Computed values

According to HSEsol, orthorhombic CuAsTeSe (#62) has a computed band gap of 0.86 eV.
At the HSE06 hybrid DFT level, orthorhombic LaTl₂Br₅ (#62) shows a computed band gap of 3.79 eV.
According to HSE06 hybrid DFT, cubic SnMg₆S₈ (#225) has a computed band gap of 2.46 eV.
According to DD-r²SCANH with spin-orbit coupling, orpiment (diarsenic trisulfide) (#14) has a computed band gap of 2.95 eV. In the lab, it shows a band gap of 2.5 eV (monoclinic).
According to r²SCAN+rVV10, Y6Bi5Te7 (Pmm2) has a computed band gap of 0.00 eV.
At the HSE06 hybrid DFT level, orthorhombic ordered Hf₀.₅Ti₀.₅O₂ (#65) shows a computed band gap of 3.80 eV. Measurements on Hf0.5Ti0.5O2 (orthorhombic, Pbcn) find an optical gap of 3.42 eV (film, annealed, indirect allowed transition, XPS Hf:Ti 0.38:0.62, optical absorption).
According to r2SCAN meta-GGA, cubic ZnMg₃₁O₃₂ (#221) has a computed band gap of 5.35 eV.
At the r²SCAN+rVV10 level, triclinic SbAsO₄ (#2) shows a computed band gap of 3.14 eV.